Calculated properties

HSE06-D3(BJ)//r²SCAN+rVV10 predicts that the reaction O-Fe(C5H5)* + NH3 → O-Fe(NH2)* + CpH (co-reactant's ligand exchange; following O-H* + FeCp2 → O-Fe(C5H5)* + CpH; the grafted Fe is bonded to one O and one OH of the surface) on low-cristobalite SiO2(101) with 4.9 single silanol groups per square nanometre (in-plane supercell area 1.63 nm²) (remark: r2SCAN+rVV10 missed its lab check on barriers; a lower path may exist) has a surface reaction barrier from the adsorbed reactant, E_act of 1.56 eV, a transition-state energy relative to the separated reactants of 0.60 eV, a reverse activation barrier measured from the adsorbed final state of 0.78 eV and an overall energy barrier including desorption (largest rise from any state to a later one) of 1.60 eV.
RPBE//r²SCAN+rVV10 predicts that the etch step (*Ge)2(*GeH)Ge(OH) + HF(g) → (*Ge)2(*GeH)GeF + H2O(g) (HF replacing OH) on Ge(100)-(2×1) surface with one OH and one H per dimer (all OH on the same side of the dimer row) (at the Ge coordinated before reaction to one O (1.80 Å) and three Ge (2.44, 2.45, 2.52 Å), the 1.80 Å bond breaking, 1.28 nm² cell) (remark: r2SCAN+rVV10 missed its lab check on barriers) has an E(TS) − E(adsorbed reactants) of 0.68 eV, a transition-state energy relative to the separated reactants of 0.17 eV, an E(TS) − E(adsorbed products) of 0.64 eV and an overall energy barrier (largest increase from any state to a subsequent one, including desorption) of 0.68 eV.